Computed values

1. Zr2AuZn (I4/mmm): HSE12 N(E) within ~0.2 eV of E_F 0.807 states/eV per atom, average electron speed at the Fermi level 5.185 10⁵ m/s
2. Au10SnGe (P-1): DFT (LDA) formation energy per atom 0.01 eV per atom
3. CsRbLi4AsP (Pmm2): DFT-PBEsol formation energy per atom -0.55 eV per atom
4. Ba3As2 (P-3m1): PET-MAD-S 1.6 (machine-learned potential) V/N 38.3 Å^3/atom